gaseous BCl2(dmp), name: dichloro(3-dimethylaminopropyl)borane by G0W0@ωB97X-D3(BJ)//ωB97X-D3(BJ) => electron binding energy of occupied level 7, numbered downward from the highest with degenerate levels taken together 12.8 eV, electron binding energy of occupied level 8, numbered downward from the highest with degenerate levels taken together 12.8 eV, electron binding energy of occupied level 9, numbered downward from the highest with degenerate levels taken together 13.4 eV, electron binding energy of occupied level 10, numbered downward from the highest with degenerate levels taken together 14.0 eV, electron binding energy of occupied level 11, numbered downward from the highest with degenerate levels taken together 14.3 eV, electron binding energy of occupied level 12, numbered downward from the highest with degenerate levels taken together 15.0 eV
gaseous GaClI, name: chloroiodogallium by G0W0@ωB97X-D3(BJ)//ωB97X-D3(BJ) (remark: not checked against measurements) => electron binding energy of occupied level 7, numbered downward from the highest with degenerate levels taken together 14.5 eV, electron binding energy of occupied level 8, numbered downward from the highest with degenerate levels taken together 15.1 eV, electron binding energy of occupied level 9, numbered downward from the highest with degenerate levels taken together 21.3 eV, electron binding energy of occupied level 10, numbered downward from the highest with degenerate levels taken together 24.7 eV, electron binding energy of occupied level 11, numbered downward from the highest with degenerate levels taken together 24.9 eV, electron binding energy of occupied level 12, numbered downward from the highest with degenerate levels taken together 27.5 eV